DFT results

With PET-OMat-S (machine-learned potential), we obtain for Si4TaTi3 (space group #47) a Voigt–Reuss–Hill shear modulus of 52.48 GPa and a polycrystalline Young's modulus (Hill) of 140.0 GPa. With HSE03, we obtain for Al2N3Sc (space group #156) a calculated band gap E_g of 4.0 eV. With PBEsol, we obtain for an atomically thin sheet of SSe3Zr2 (on the lattice of Pt2Se3S) an E_vac − E_CBM of 5.3 eV. Calculations on BaO6PbZr2 (space group #123) (-1% biaxial strain in the (001) plane) with PET-OMAD-S (machine-learned potential) yield a V/N of 14 Å³/atom. Calculations on 27R-carborundum (space group #160) (+3% biaxial strain in the (0001) plane, other dimensions held) with Tersoff (force field) yield an energy difference ΔE with respect to the unstrained lattice of 32.25 meV/atom and a mean biaxial stress (tension positive) of 16.46 GPa. With PBE, we obtain for AsSiW (space group #129) a heat of formation of -0.1 eV atom⁻¹. Calculations on rock-salt lanthanum monoarsenide (space group #225) with RPBE (remark: doubtful) yield a density of states within about 0.2 eV of the Fermi energy of 0.067 states/eV per atom. Calculations on Sc2O3 (space group R-3c) with PBEsol yield a calculated minimum direct energy gap of 4.301 eV. As measured, Sc2O3 (Ia-3) has a band gap of 6.0 eV (approximate).